Simulation summary

We ran optB88-vdW on NaAcPb2Se2S2 (space group Imm2) and found that its volume is 28.3 Å³/atom.

We ran DFT-PBEsol on Nb₃TiMo₄ (space group P4/mmm) and found that its volume is 16.1 Å³/atom.